{"compound": "hydroxylated α-cristobalite SiO2(101) (single silanols, 4.9 OH/nm²)", "system": "band of the bend of OH bonded to Sn (mixed with the bend of OH bonded to Si; one mode per cell) at the reacting site after the step Sn-O-H* + HfCl4 → Sn-O-HfCl3* + HCl (earlier: SnCl4 binds at O-H and loses Cl as HCl, then H2O replaces the grafted group's Cl with OH, releasing HCl (three times)), slab model with a cell area of 1.6 nm²", "method": "r²SCAN+rVV10", "remark": "such values missed their lab check in r2SCAN+rVV10; the product may have lower forms", "harmonic wavenumber [cm-1]": 884}